Calculated properties

Crystal & Space group & Case & Theory & Result \\
\hline
TiAs2O7 & C2/c & (100) surface & DFT-r2SCAN & adsorption energy of the undissociated H$_2$ molecule with the r²SCAN meta-GGA -0.08 eV \\
Sr$_8$Ca$_{18}$MgO$_{27}$ (strontium calcium magnesium oxide) & R$\bar{3}$m, #166 & - & DFT-r2SCAN & modulus of rigidity 72 GPa; tensile modulus 178 GPa \\